Calculations on one impact of a neutral 25 eV F atom on bare Si(100) p(2x2) slab with tilted dimers (incident along the normal, aimed at a point 0.1 Å from the highest Si atom, on a line that passes 0.10 Å from Si at the top and 1.82 Å from Si 1.4 Å below the top, slab at 0 K) with r²SCAN molecular dynamics (remark: the pseudopotentials make the closest collision's repulsion too low; the slab is thin for this impact; an atom too slow to escape was removed all the same; one trajectory, not a mean) yield a final Ek(remaining atoms) at t = 346 fs of 4.52 eV, a rise in the system's potential energy when the run ends at 346 fs of 15.38 eV and a heat carried away to the surrounding material via damping during the entire 346 fs simulation of 5.54 eV.
With LAK on r²SCAN geometries, we obtain for a Ga atom (bonded to 5 O; to 6 O without the defect; 2.10 Å from the defect) at an O vacancy (charge 0; the missing O was bonded to 3 In and 1 Ga; nearest metals In at 1.8 Å, In at 2.0 Å, Ga at 2.1 Å, In at 2.7 Å and Ga at 3.7 Å) in amorphous In-Ga oxide (In:Ga = 3:1) (remark: such values missed their lab check; a learned potential made the glass; it may ionize in a larger cell) a quadrupole interaction constant C_Q of the ⁷¹Ga nucleus of 13.5 MHz.
With HSE06, we obtain for Hf on Al's site next to Sc on Al's site in wurtzite AlN in P63mc (charge -1, spin 1, about Cs symmetry, nucleus: Al with 4 N at 1.87 to 1.92 Å, 4.63 Å from the atom with the most spin) (remark: the isotropic part lacks core polarization) a principal ²⁷Al hyperfine coupling of smallest magnitude of 6.05 MHz, a principal ²⁷Al hyperfine coupling of second-largest magnitude of 6.08 MHz and a ²⁷Al principal hyperfine constant Aii (largest in magnitude) of 7.18 MHz.
With r²SCAN+rVV10, we obtain for a parallel bilayer of CdI2-type PbBr2 midway between AbC AbC and AbC BcA stacking (sites lettered from the bottom, anions in capitals) (remark: not checked against measurements) a ΔE_stack vs. AbC AbC of 17.95 meV per unit cell and a vertical distance between the nearest atomic planes of adjacent layers of 3.166 angstrom.
Calculations on the reaction As-Se + H2 → As-H + H-Se of one molecule with one As-Se bond in glassy As2Se3 (at one 2.67 Å bond picked for a low transition state, with the attacked As bonded to 3 Se, and the leaving Se to 2 As at an angle of 108° to the bond, with the molecule beside it, before it reacts) with r²SCAN+rVV10 (remark: a learned potential made the glass) yield a distance of the departing selenium atom from the attacked arsenic atom of 2.70 angstrom, an As–H distance (attacked atom to the molecule's attacking atom) of 2.66 angstrom, a H–H separation between the attacking and transferring atoms of the molecule of 0.75 angstrom and a distance d(Se–H) between the leaving and transferred atoms of 3.07 angstrom.
With HSE06-D3(BJ)//r²SCAN+rVV10, we obtain for the ligand transfer F* + SnCl4 → Cl* + SnFCl3, which hands Cl to a top Si atom (originally bonded to 3 O and 1 F) on F-covered α-cristobalite SiO2(101), 4.9 F per nm² (1.63 nm² cell) (remark: r2SCAN+rVV10 missed its lab check on barriers) an Ea from the adsorbed state of 1.63 eV, a saddle-point energy relative to the separated reactants of 1.18 eV, a backward barrier from the adsorbed product state of 0.81 eV and an overall energy barrier, desorption included (largest energy rise from any state to any later state) of 1.63 eV.
With r²SCAN, we obtain for bulk CdTe (F-43m) in which 1.56% of the cadmium sites are occupied by sodium (impurity density 2.3×10²⁰ cm⁻³) (periodic array of neutral dopants, at the undoped r2SCAN+rVV10 lattice, no spin-orbit coupling) (remark: the same calculation in HSE06 missed its lab check) an upward shift of the absorption onset energy of 0.173 eV, a hole conductivity effective mass of 0.638 mₑ and an unscreened free-carrier plasma energy of 0.698 eV.
With binary-encounter-Bethe (BEB) theory on G0W0 levels//ωB97X-D3(BJ), we obtain for gaseous SnF(OH)3 (name: fluorotrihydroxotin) (remark: not checked against measurements) an electron energy at the ionization cross section maximum of 94 eV.
Calculations on the elementary step TiF4* → TiF3* + F* on the Al termination of Al3Ti(110) at 17.1 nm⁻² H precoverage (1.4 nm² cell) with harmonic transition-state theory on r²SCAN+rVV10//rev-vdW-DF2 (remark: the same calculation in rev-vdW-DF2 missed its lab check on clean surfaces' barriers; the layer rearranges into a higher form than its reference, and a lower one may exist; the search may have missed a lower arrangement of the layer; may be too fast, as any rise to the separated fragments isn't counted) yield a log10(kf/s⁻¹) at 200 °C of 10.3, a log10(kf/s⁻¹) at 300 °C of 10.4, a log10(kf/s⁻¹) at 400 °C of 10.5 and a log10 of the reactive sticking coefficient at 300 °C, neglecting site blocking by the layer of 0.0.
With rev-vdW-DF2, we obtain for AlH(N(CH3)2)* → AlH* + N(CH3)2* on the Al-terminated NiAl(100) surface a d(Al–N) at the transition state for the bond being cleaved of 2.90 angstrom, a transition-state imaginary-mode wavenumber with immobile slab atoms, sign dropped of 132 1/cm, a q_Bader(ads) at the TS of -1.24 e and a ZPVE correction to the forward barrier height of -0.07 eV.
Calculations on an F atom (in F4W; bonded to W) of the adsorbed product of the step O-H* + O-WF5* → (O)2WF4* + HF (earlier: WF6 binds at O-H and loses F as HF) on non-crystalline InGaZnO4 carrying 6.9 OH per nm² of surface (coverage 0.86 per nm²) with r²SCAN on r²SCAN+rVV10 geometries (remark: one small patch, and a learned potential made the glass; the surface is metastable, as it has a lower form; the product may have lower forms; less sure, as electrons probably drifted into a level that the hole pulls down) yield a Bader charge on core-ionised F, counting the hole's positive charge of 0.06 e and a Bader electrons gained by the adsorbate upon core-hole creation (overestimates the charge transfer) of 0.33.
With HSE06, we obtain for a silicon interstitial defect in gallium aluminum phosphide GaAl3P4 in P-43m (an ordered alloy) (remark: a lower state may be missing; the guest may have taken a host atom's site; this method missed its lab check) a trap level Et − Ev (2+/4+) of 0.64 eV and a trap depth Ec − Et (2+/4+) of 1.66 eV.
Calculations on a hydrogen interstitial defect in zinc blende ZnS (charge +1, C3v symmetry, local vibrational mode: the 4th highest of 4 found about its light atoms, mostly of atoms other than the defect's H, in a phonon gap) with r²SCAN (remark: its lab check passed, but had no case like this) yield a Δω_harm (³²S → ³⁴S, one S at 1.34 Å from the defect H atom) of -1.9 1/cm.
Calculations on extra O atom at an interstitial site near the amorphous SiO2/amorphous InGaZnO4 interface (1.8 Å into the amorphous InGaZnO4 from interface 1, bonded to 1 In + 1 Si + 1 Zn at charge +2, bonded to 1 In + 1 Si + 1 Zn at charge -2, Fermi level at the VBM of amorphous InGaZnO4, against O2 molecules) with HSE06 (remark: one site in one model; the defect moves or rebonds away from this site; not converged with the cell's size; its depth differs with its charge; not checked against measurements) yield a formation energy of the +2 charge state of -1.70 eV.
With harmonic transition-state theory on RPBE//rev-vdW-DF2, we obtain for NH3* + F* → NH2* + HF* over Rh(111) at an F precoverage of 11.9 per nm² (1.01 nm² cell) (remark: an adsorbed state may be short-lived; the layer rearranges into a higher form than its reference, and a lower one may exist; the barrier may be too high, as the path starts above the reactants' lowest state; the saddle has no imaginary mode on a rigid slab) a log10 kb (s⁻¹ per site, unit coverages) at 300 °C of 1.0.
Calculations on Ru(2,3-dimethylbutadiene)(CO)3* → Ru(CO)3* + 2,3-dimethylbutadiene* on Ru(0001) (dmbd: 2,3-dimethylbutadiene) with harmonic transition-state theory on rev-vdW-DF2 (remark: this method missed its lab check on barriers; a ligand is bound by another atom than usual; the path may rise further; only an estimate, as no saddle converged) yield a log10 kb (s⁻¹ per site, unit coverages) at 300 °C of -3.1.